DFT results

Zn4S2SeTe (space group P4/mmm, no. 123) | r²SCAN | enthalpy of formation: -0.4 eV per atom
Ti3Co2Cu2 (space group I4/mmm, no. 139) | PBEsol | enthalpy of formation: -0.2 eV per atom
BaYSb (space group I4/mmm) | HSE06 (remark: doubtful: it includes the strain energy of another functional's geometry) | enthalpy of formation: -1.0 eV per atom
In3SiCP2N (space group Pm) | PBEsol | enthalpy of formation: 0.1 eV per atom
Y2MnNi4As3 (space group P-4m2, no. 115) | HSE06 (remark: doubtful: it includes the strain energy of another functional's geometry) | enthalpy of formation: -0.9 eV per atom
Mg4La4BiAs3O2 (space group Amm2, no. 38) | PBEsol | enthalpy of formation: -1.5 eV per atom
Na2SrBe2F8 (space group R-3m) | SG4 (remark: doubtful: it includes the strain energy of another functional's geometry) | enthalpy of formation: -3.2 eV per atom
CuTiS3 (space group P21/m, no. 11) | MS0 (remark: doubtful: it includes the strain energy of another functional's geometry) | enthalpy of formation: -0.7 eV per atom
As2SSe2 (space group R-3m) | rev-vdW-DF2 | enthalpy of formation: -0.2 eV per atom
TaW3S7Te (space group P3m1, no. 156) | r2SCAN+rVV10 (remark: doubtful: it includes the strain energy of another functional's geometry) | enthalpy of formation: -0.9 eV per atom
K4Au4SnGe (space group C2, no. 5) | r²SCAN | enthalpy of formation: -0.3 eV per atom
InNbBr5 (space group Imma, no. 74) | SCAN+rVV10 (remark: doubtful: it includes the strain energy of another functional's geometry) | enthalpy of formation: -1.0 eV per atom
HfVW2N2 (space group Amm2, no. 38) | PBEsol | enthalpy of formation: -0.6 eV per atom
Ti5CrMn6 (space group Immm, no. 71) | MACE-MPA-0 (machine-learned potential) | enthalpy of formation: -0.3 eV per atom
Sr3PbO4 (space group Pm-3m, no. 221) | HSE06 | enthalpy of formation: -2.3 eV per atom
CuNiSn8 (space group C222) | r²SCAN | enthalpy of formation: 0.1 eV per atom